Computed values

Ag2MgSiSe3S (space group Pc) | DD-r2SCANH with spin-orbit coupling | theoretical VBM–CBM gap: 2.90 eV